Computed values

At the rev-vdW-DF2 on r2SCAN+rVV10 geometries level, one H2 molecule in a-SiN:H with 20 at.% H (Si44N62H26 model) (in the ring of 10 Si and 10 N atoms forming one cell's bottleneck, centred 1.52 Å from the nearest atom of the undisturbed network, closest approach 1.73 Å (H to H)) (remark: not checked against measurements; the glass is a bond-switching model) shows an overall permeation barrier along the optimal minimum-energy path (MEP) through the glass, referenced to the isolated gas species of 0.67 eV and a bottleneck energy of the easiest diffusion path through the glass, relative to the most stable site of 0.72 eV.
At the r2SCAN+rVV10 level, an isolated Rh atom on suspended defect-free single-layer h-BN, strained 2% biaxially in tension (remark: not checked against measurements) shows a cross-layer diffusion barrier starting at the landing site of 5.67 eV.
At the HSE06 on r2SCAN geometries level, an O atom (bonded to 1 In and 2 Ga at 1.86 to 2.11 Å) in a-In–Ga–Zn–O with cation ratio In:Ga:Zn = 3:1:2 (defect-free quenched configuration #1) (remark: such values missed their lab check; a learned potential made the glass) shows a C_Q (e²qQ/h) of ¹⁷O of 5.58 MHz.
At the ωB97M-V//ωB97X-D3(BJ) level, gaseous SiH4 (name: silane) shows a change in cation energy upon geometry optimization from the neutral structure (cation rearranges) of -1.64 eV.
At the r2SCAN+rVV10 level, the reaction Sc(CO)* + CO(g) → Sc(CO)2* at a top Sc atom (originally bonded to 5 F) on fivefold-coordinated site on ScF3(100) (1.62 nm² slab cell) (remark: not checked against measurements; a state may be metastable) shows a ligand-uptake reaction energy of 0.38 eV.
At the LDA level, wurtzite AlN (stress-free) (remark: the same calculation in r2SCAN+rVV10 missed its lab check) shows an in-plane optical dielectric constant (perpendicular to c) of 4.44 and an ε∞ (E ∥ c) of 4.67.
According to one-shot HSE06 on r2SCAN+rVV10 orbitals and geometries, a free-standing (001) film of 6 cation layers cut from polar orthorhombic (Pca21) ZrO2 (polar axis c, at +1.5% biaxial strain, bare, faces named by its polarization as cut) (remark: not checked against measurements; the film left that phase as it relaxed, and what it became depends on the search; the k-mesh can miss a band edge) has an ionization energy I at the face with positive polarization charge of 8.32 eV, an IE of the P⁻ face of 8.33 eV, an electron affinity χ of the positively poled surface of 3.16 eV, an electron affinity (negative polarization face) of 3.17 eV and a theoretical band-gap energy (counting any surface states) of 5.16 eV.
At the rev-vdW-DF2 level, Ti_Zr point defect in suspended monolayer 1T-ZrS2 (remark: not checked against measurements) shows a formation energy when neutral (from hcp Ti and hcp Zr) of 0.95 eV.
At the PBEsol level, Cu2 adsorbed on CH3-terminated α-cristobalite SiO2(101) (4.9 Si-CH3/nm²) (unreacted on the surface) (remark: the same calculation in r2SCAN+rVV10 missed its lab check) shows an energy of the heaped or upright form less the flat-lying form of -0.20 eV.
According to r2SCAN with a full core hole, an O atom (neighbours Ga at 1.89 Å (which has 4 O), Ga at 1.90 Å (5 O), In at 2.08 Å (6 O)) in am-InGaZnO4 (melt-quench model no. 2, without defects, 1 eV smearing, energy calibration from the experimental ZnO peak position) (remark: such values missed their lab check; a learned potential made the glass) has an O K-edge onset energy (σ = 0.25 Mb) of 532.33 eV, a center of mass of the O K-edge XAS spectrum between 528 and 548 eV of 538.86 eV, a position of the 1st of 3 absorption peaks at the O K edge of 533.9 eV, an energy of the 2nd of 3 peaks in the O K-edge XANES of 536.8 eV and a photon energy at the 3rd of 3 O K-edge absorption maxima of 540.0 eV.
At the rev-vdW-DF2 level, Ru(10-15) with adsorbed CH3C(O)NCH2 (remark: this method missed its lab check on binding energies) shows a ΔG of adsorption at 200 °C and a pressure of 10 Pa, harmonic adsorbate model of -1.81 eV, a ΔG of adsorption at 300 °C and a pressure of 10 Pa, harmonic adsorbate model of -1.53 eV and a ΔG of adsorption at 400 °C and a pressure of 10 Pa, harmonic adsorbate model of -1.24 eV.
At the r2SCAN level, Ca3Al2Ge2 [No. 71] (crystal structure from r²SCAN, cell edges a, b, c in order of increasing length) shows a specific Sharvin conductance, (001) plane of 0.0612 ×10¹⁵ S/m², a specific Sharvin conductance, (100) plane of 0.261 ×10¹⁵ S/m², a specific Sharvin conductance, (010) plane of 0.215 ×10¹⁵ S/m², a specific Sharvin conductance, (110) plane of 0.253 ×10¹⁵ S/m², a specific Sharvin conductance, (101) plane of 0.255 ×10¹⁵ S/m² and a specific Sharvin conductance, (011) plane of 0.211 ×10¹⁵ S/m².